DFT results

Q: What does r2SCAN give for CuMg3PdY3Zn (space group No. 174) (remark: metallic, and in good metals electrons carry most of the heat)?
A: The electronic thermal conductivity by Wiedemann Franz at 300 K is 19 W/(m K), the bulk over shear modulus is 2.51, the longitudinal sound speed is 4.51 km/s, the transverse sound speed is 2.30 km/s, the mean sound speed is 2.58 km/s, the Debye temperature is 274 K and the minimum lattice thermal conductivity is 0.65 W/(m K).